Relaxed structures from a DFT study of the gas-phase protolysis IrCl(CO)3 + (CH3)3CNH2 → Ir((CH3)3CNH)(CO)3 + HCl

They can include metastable forms and fragments. Learned potentials proposed many of the starting structures.

A free molecule (7 C, 10 H, 1 Ir, 1 N and 3 O atoms, singlet), relaxed in ωB97X-D3(BJ):
22
pbc="F F F"
Ir -2.093 -0.298 0.007
C 0.979 1.253 1.028
H 1.935 1.8 1.011
H 0.197 1.955 0.707
H 0.761 0.952 2.063
C 1.052 0.016 0.123
C 2.2 -0.88 0.614
H 3.163 -0.349 0.568
H 2.284 -1.783 -0.013
H 2.026 -1.193 1.655
C 1.325 0.431 -1.332
H 1.388 -0.459 -1.978
H 2.27 0.992 -1.417
H 0.517 1.069 -1.721
N -0.188 -0.77 0.226
H 0.042 -1.75 0.16
C -3.933 0.096 0.211
O -5.04 0.333 0.386
C -1.846 1.499 -0.613
O -1.792 2.535 -1.088
C -2.498 -2.18 -0.19
O -2.75 -3.268 -0.407

The reactants' complex (7 C, 1 Cl, 11 H, 1 Ir, 1 N and 3 O atoms, singlet), relaxed in ωB97X-D3(BJ):
24
pbc="F F F"
Ir 0.459 2.017 0.873
C -0.022 2.571 -0.838
O -0.318 2.91 -1.891
C -1.133 2.782 1.642
O -2.018 3.302 2.139
C 2.318 2.409 0.549
O 3.409 2.717 0.422
Cl 1.103 1.446 3.099
C -1.607 -0.691 -0.752
H -1.605 0.363 -1.063
H -2.327 -0.803 0.075
H -1.965 -1.298 -1.597
C -0.211 -1.144 -0.323
C 0.808 -0.921 -1.441
H 1.822 -1.195 -1.108
H 0.56 -1.539 -2.317
H 0.825 0.132 -1.758
C -0.237 -2.625 0.081
H 0.759 -2.959 0.416
H -0.539 -3.259 -0.767
H -0.95 -2.796 0.904
N 0.2 -0.322 0.844
H 1.106 -0.627 1.19
H -0.436 -0.471 1.622
